Formula  Symmetry  Case  Theory  Remark  Result
amorphous-phase Ti38B25N37  -  without spin  PBEsol on rescaled r2SCAN cells  not checked against measurements; a learned potential made the glass  density 4.34 g cm⁻³
surface-bound CH3O on the (10-11) facet of ruthenium  -  0.93 nm² cell  RPBE//rev-vdW-DF2  lies above a mixture of thinner and denser layers in rev-vdW-DF2  average formation energy per adsorbate at a coverage of 11.9 nm⁻², relative to gas-phase CH4, H2O and H2 2.31 eV
AlSb  F-43m  Sn on Sb's site, charge -1, no free-carrier scattering  HSE06 (partly with r2SCAN force constants) + T-matrix and Boltzmann transport  the same calculation in r2SCAN missed its lab check on dopants that give free carriers; the defect's scattering is probably a little low; the change in the bonds probably reaches beyond the atoms calculated  lattice thermal conductivity at room temperature for a defect concentration of 1 × 10¹⁷ cm⁻³ 68.6 W/m-K; phonon heat conductivity for 1 × 10¹⁸ defects per cubic centimetre at room temperature 68.4 W/m-K; lattice heat conductivity for 1 × 10¹⁹ defects per cubic centimeter at room temperature 66.6 W/m-K; phononic thermal conductivity at room temperature with 1 × 10²⁰ defects per cubic centimeter 56.0 W/m-K; phononic thermal conductivity at room temperature with 1 × 10²¹ defects per cubic centimetre 33.0 W/m-K
a shorted capacitor of wurtzite GaN (0001) between N-ended TiN(111) electrodes  -  8 cation planes thick, rock-salt TiN strained to fit the film, abrupt single-domain model  PBEsol in Quantum ESPRESSO on r2SCAN+rVV10 geometries  not checked against measurements; the electrode is strained by up to 6.6%; an electrode reconstructed; sensitive to the k-mesh  out-of-plane electric field E_film (negative if opposed to the polarization P) -0.6 MV/cm
CH2NH2(ads) → CHNH2(ads) + H(ads) on Al-terminated RuAl(100)  -  -  rev-vdW-DF2  not checked against measurements  reaction energy with each species adsorbed separately 1.13 eV
InBr → In + Br (gas phase)  -  -  B2GP-PLYP-D3(BJ)//ωB97X-D3(BJ)  not checked against measurements  0 K bond dissociation energy 3.91 eV
gas-phase reaction TiPh(OMe)3 → Ti(OMe)3 + Ph  -  -  a collision-limit estimate on ωB97M-V//PBE0-D3(BJ)  not checked against measurements  log10 of an upper bound on the high-pressure rate constant in s⁻¹ at 200 °C -9.4; log10 of an upper bound on the high-pressure rate constant in s⁻¹ at 300 °C -4.2; log10 of an upper bound on the high-pressure rate constant in s⁻¹ at 400 °C -0.5
the gas-phase reaction SnCl → Sn + Cl  -  -  CCSD(T)//PBE0-D3(BJ)  spin-orbit coupling is treated only roughly  DH_298 (bond dissociation enthalpy) 353.0 kJ/mol
clean TiN(100) surface  -  reaction MoF6 → MoF5* + F* at a full inhibitor layer of 3-hexyne (bound by hexyne → C6H9* + ½ H2; 2.8 per nm²), 1.78 nm² cell, gas at 10 Pa  transition-state theory on r2SCAN+rVV10  not checked against measurements; its electronic state is in doubt; no saddle was found; the products lie above the transition state; with estimated vibrations  log10 of the forward turnover frequency in s⁻¹ at 400 °C, neglecting the reverse reaction 4.1
α-cristobalite SiO2(101) with 4.9 single silanols per nm²  -  Al atom (in C2H6AlO3; bonded to 2 C, and to 2 O of the surface) of the adsorbed product of the step O-AlMe2* + O3 → O-AlMe(CH2-OOOH)* (earlier: AlMe3 monomer binds at O-H and loses Me as CH4), coverage 0.61 per nm²  PBEsol ΔSCF on r2SCAN+rVV10 geometries  its lab check passed, but had no case like this; its calibration, in a metal, may not carry over; the product may have lower forms  Al 2p3/2 XPS binding energy referred to the vacuum level of the surface before adsorption and calibrated to a single measured peak 79.33 eV
the gas-phase dissociative ionization e⁻ + Ru(allyl)I(CO)2 → Ru(allyl)I(CO)⁺ + CO + 2 e⁻  -  -  r2SCAN-D4//ωB97X-D3(BJ)  not checked against measurements  E_th (thermochemical, 0 K) 9.44 eV
low-density a-InGaZnO4 (ρ = 5.53 g/cm³)  -  O atom (bonded to 2 In and 2 Zn; 2.90 Å from the defect) at interstitial H (charge +1; as a hydroxyl; nearest metals Ga at 2.4 Å, In at 2.7 Å, Ga at 2.8 Å, Zn at 2.9 Å and Ga at 2.9 Å)  r²SCAN  not checked against measurements; a learned potential made the glass; without the cell's charged background, about 0.2 eV higher per unit of positive charge; with the core hole its sign may differ  ΔE_B(O 1s, initial state) with respect to the pristine-film O average -0.45 eV; O 1s binding energy shift in the initial-state approximation, relative to the same atom without the defect 0.02 eV
fcc-Ir STGB Σ11(332) (tilt axis [1-10])  -  -  r2SCAN + Landauer transport  this method missed its lab check  ASR (area-specific resistance) 0.492 fΩ m²; average electron reflection coefficient 48.6 %; ballistic Landauer conductance per unit area 0.9887 ×10¹⁵ S/m²
aqueous conversion of [In(C2H8N2)(H2O)4]³⁺ (octahedral, singlet, ligand bound by 2 amine N) to [In(C2H9N2)(OH)(H2O)4]³⁺ (octahedral, singlet, ligand bound by 1 amine N, protonated at amine N)  -  balanced by liquid water; ligand, in any protonation state: ethylenediamine  ωB97M-V/SMD//B3LYP-D4 with 12 explicit outer waters and a learned potential's vibrations  not checked against measurements; unsure by about 10 kJ/mol  ΔG° at 25 °C 4.0 kJ/mol
O_i in bcc Mo at the asymmetric Σ75 GB (3 -4 0)/(2 -11 10), 52.2°  -  site ranked 88 of 142 from the most stable by a learned potential, 0.67 solute atoms per nm²  r²SCAN  -  minimum O-Mo distance 1.96 angstrom; Bader charge on the oxygen solute -1.25 e; Voronoi atomic volume at the oxygen solute 10.7 Å^3
the gas-phase dissociation TaO(OH)⁺ → TaO + OH⁺  -  -  ωB97M-V//ωB97X-D3(BJ)  not checked against measurements  dissociation energy at 0 K 10.32 eV
gas-phase reaction SiH3OCH(CH2N(CH3)2)(CH3) → SiH3OC(CH2)(CH3) + HN(CH3)2  -  -  PBE0-D3(BJ)  not checked against measurements  heat of reaction, ΔH, at 298 K 75.0 kJ/mol; entropy change of the reaction at 298 K and 1 bar 193 J/(mol K)
Mo single atom + 21.8° 5/7 tilt GB (N-N bonds) in free-standing h-BN monolayer  -  where it lands from above  r2SCAN+rVV10  this method missed its lab check  z − z_mid, with z_mid the mid-plane of the sheet 3.08 angstrom
gas-phase reaction BiCl3 → BiCl2 + Cl  -  -  a collision-limit estimate on CCSD(T)//PBE0-D3(BJ)  not checked against measurements  log10 of an upper bound on the high-pressure rate constant in s⁻¹ at 200 °C -15.1; log10 of an upper bound on the high-pressure rate constant in s⁻¹ at 300 °C -9.5; log10 of an upper bound on the high-pressure rate constant in s⁻¹ at 400 °C -5.6
gas-phase dissociative electron attachment e⁻ + AcOEt → CH3CH2OCO + CH3⁻  -  parent molecule: ethyl acetate  CCSD(T)//ωB97X-D3(BJ)  not checked against measurements  E_th (thermochemical, 0 K) 3.93 eV
wurtzite AlN with Sc on 8.33% of the cation sites  -  stress-free, one quasi-random Al44Sc4N48 cell  HSE  the same calculation in r2SCAN+rVV10 missed its lab check  in-plane optical dielectric constant (perpendicular to c) 4.29; ion-clamped dielectric constant parallel to c 4.48
Al5Mo  R-3c  interstitial Mo  r2SCAN + transition-state theory with r2SCAN vibrations  this method missed its lab check on diffusion in compounds; its lowest form is Mo on Al's site plus Al interstitial; a lower path may exist  log10 of the defect diffusivity in the basal plane in cm²/s at 300 °C -10.0
the first intermediate in the aqueous cleavage of the Si-O bond of Si(OH)2F-OSi(OH)3 (a cluster model of SiO2) by acid hydrolysis with H3O⁺  -  3 further explicit waters, etchant at 1 mol/L, associative path; at this point: adduct  ωB97M-V/SMD//B3LYP-D4  -  Si-O Wiberg bond order (bond to the leaving group) 0.68; q_IAO(central Si) 1.95 e; charge of the departing O atom in the intrinsic atomic orbital basis -1.02 e
monoclinic hafnium oxide  -  Ta(i), charge 0, spin 1/2, about C1 symmetry, nucleus: O with 4 Hf at 2.11 to 2.26 Å, 3.29 Å from the atom with the most spin  HSE  -  p-projected spin magnetization within the atom's PAW sphere 0.014 electrons